Simulation summary

* Sr2TiSnO6 (C2/m): GW (G₀W₀@r²SCAN) calculated minimum direct energy gap 5.25 eV, quasiparticle residue at the top of the valence band 0.75, Z_CBM 0.77, calculated band gap with SOC 5.25 eV, calculated smallest same-k valence-to-conduction gap with SOC 5.25 eV
* K4As2Se5 (P2_1/c): DFT-HSE06 calculated minimum direct energy gap 2.08 eV, calculated band gap with SOC 2.05 eV